First-principles data

compound; symmetry; system; method; remark; result
hexagonal La2O3; P-3m1; N on O's site next to a vacancy of La, charge +1, spin 1/2, on the O site with 4 La at a mean 2.39 Å, about C1 symmetry; DD-PBE0 on HSE06 geometries; -; "net spin on all the La atoms 0.02 electrons; net spin on all the N atoms 0.66 electrons; net spin on all the O atoms 0.32 electrons"
monoclinic ZrO2; P21/c; La on Zr's site, charge +1, spin 1, about C1 symmetry; PBEsol on HSE06 geometries; a lower, rearranged state exists; "net spin on all the La atoms 0.04 electrons; net spin on all the O atoms 2.01 electrons; net spin on all the Zr atoms -0.05 electrons"